r²SCAN+rVV10 run on Mg2CdO3 (space group Immm) finished: formation energy = -2.37 eV per atom
r2SCAN run on monoclinic NbPd7 (space group C2/m) finished: formation energy = -0.25 eV per atom